Simulation summary

| Compound | Symmetry | Method | θ_D^el [K] |
|---|---|---|---|
| SrCa2Sn4 | Immm | DFT-PBEsol | 195.7 |